Calculated properties

When an O atom (bonded to 1 In, 1 Ga and 1 Zn; to 2 In and 1 Zn without the defect; 3.87 Å from the defect) at interstitial H (charge -1; as a hydroxyl; nearest metals Ga at 2.5 Å, Zn at 2.5 Å, Ga at 2.9 Å, Zn at 2.9 Å and Zn at 3.2 Å) in a-InGaZnO4 at a low density of 4.75 g/cm³ is calculated with r2SCAN (remark: not checked against measurements; a learned potential made the glass; metals trap two of the electrons, and in HSE06 such forms are almost never as stable as charge +1; includes a lasting rearrangement of the glass; without the cell's charged background, about 0.2 eV higher per unit of positive charge; with the core hole its sign may differ), the O 1s binding energy shift in the initial-state approximation, relative to the O mean in the pristine film is 0.15 eV and the initial-state O 1s core-level binding energy shift relative to the same atom in the defect-free structure is 0.26 eV.